First-principles data

compound; case; theory; remark; result
splitting of chemisorbed CH₃CH₂CH₂CH into adsorbed CH₃CH₂CH₂C and a hydrogen adatom on Si-terminated NbSi₂(101̄2); -; r2SCAN+rVV10//rev-vdW-DF2; the same calculation in rev-vdW-DF2 missed its lab check; activation energy from the adsorbed reactant 0.58 eV
reaction Ni(Me-amd)* → Ni* + Me-amd* on Al/Ni-terminated NiAl(110); Me-amd: N,N'-dimethylacetamidinate; optB88-vdW//rev-vdW-DF2; "the same calculation in rev-vdW-DF2 missed its lab check; the saddle has no imaginary mode on a rigid slab"; activation energy from the adsorbed reactant 0.44 eV
fragmentation of adsorbed CH₃NCH into CH₃N and CH adspecies on Al-terminated Al₃Ti(110); -; optB88-vdW//rev-vdW-DF2; the same calculation in rev-vdW-DF2 missed its lab check; activation energy from the adsorbed reactant 0.55 eV
formation of SiOC(CH₃)(CHC(CH₃)(O))* and Cl* from SiClOC(CH₃)(CHC(CH₃)(O))* on the PtSi(011) surface terminated by Si atoms (axes chosen so that b < a < c); -; r2SCAN+rVV10//rev-vdW-DF2; the same calculation in rev-vdW-DF2 missed its lab check; activation energy from the adsorbed reactant 0.54 eV
elementary step SiCl₄* → SiCl₃* + Cl* on the Si-terminated (011) surface of MnP-type RhSi (axes b < a < c); -; RPBE//rev-vdW-DF2; the reactant is unbound in this method, so this means little; activation energy from the adsorbed reactant 1.16 eV
conversion of the ring species cyclo[C(CH₂CH₃)CH₂CH₂CHCHCH]* to cyclo[C(CH₂CH₃)CH₂CHCHCHCH]* with release of H* onto Mo(321); -; rev-vdW-DF2; this method missed its lab check; "activation energy from the adsorbed reactant 0.43 eV; apparent activation energy relative to the gas-phase reactant -2.55 eV"
CH₃NH* fragmentation step giving CH₃* + NH* on a RhAl(110) slab with an Al/Rh mixed termination; -; optB88-vdW//rev-vdW-DF2; the same calculation in rev-vdW-DF2 missed its lab check; activation energy from the adsorbed reactant 1.68 eV
dissociation of adsorbed Al(N(CH₃)₂)Br₂ into adsorbed AlBr₂ and adsorbed N(CH₃)₂ on Al/Sc-terminated Al₃Sc(111); -; r2SCAN+rVV10//rev-vdW-DF2; the same calculation in rev-vdW-DF2 missed its lab check; "activation energy from the adsorbed reactant 0.82 eV; apparent activation energy relative to the gas-phase reactant -1.33 eV"
H-transfer step from adsorbed NH₂N to the W(110) surface, NH₂N* → NHN* + H*; -; optB88-vdW//rev-vdW-DF2; the same calculation in rev-vdW-DF2 missed its lab check; activation energy from the adsorbed reactant 1.17 eV
decomposition of the NH adsorbate to H and N adatoms on iridium (211); -; r2SCAN+rVV10//rev-vdW-DF2; the same calculation in rev-vdW-DF2 missed its lab check; activation energy from the adsorbed reactant 1.15 eV
CF₃C(O)O* → CF₃* + CO₂* on Rh(111); -; rev-vdW-DF2; this method missed its lab check; activation energy from the adsorbed reactant 1.83 eV
the reaction Co(NO)* → Co* + NO* on Si-terminated CoSi2(111) precovered with 2.7 Co per nm²; 1.12 nm² cell; optB88-vdW//rev-vdW-DF2; "the same calculation in rev-vdW-DF2 missed its lab check on clean surfaces' barriers; the program warned about an electronic state"; "activation energy from the adsorbed reactant 1.46 eV; reverse reaction barrier with respect to separately adsorbed products 1.55 eV; ΔΔE_TS (covered − clean, each vs. gas phase) 0.25 eV"
reaction Mo(N(CH3)2)4(NH2)* → Mo(N(CH3)2)4(NH)* + H* on Mo/N-terminated β-Mo2N(001); -; r2SCAN+rVV10//rev-vdW-DF2; "the same calculation in rev-vdW-DF2 missed its lab check; may include the slab's own magnetism"; activation energy from the adsorbed reactant 1.56 eV
cyclo[CH₂CHCHCHCH₂CHCHCH]* → cyclo[CH₂CHCHCHCHCHCHCH]* + H* on θ-CuAl₂(001) with Al termination; -; r2SCAN+rVV10//rev-vdW-DF2; the same calculation in rev-vdW-DF2 missed its lab check; activation energy from the adsorbed reactant 1.19 eV
elementary step C2* → 2C* on NiSi(111) terminated by both Ni and Si; -; RPBE//rev-vdW-DF2; -; activation energy from the adsorbed reactant 1.99 eV
the reaction PF3* → PF2* + F* on Si-terminated IrSi(011) (axes b < a < c); -; r2SCAN+rVV10//rev-vdW-DF2; the same calculation in rev-vdW-DF2 missed its lab check; "activation energy from the adsorbed reactant 0.43 eV; apparent activation energy relative to the gas-phase reactant -1.26 eV"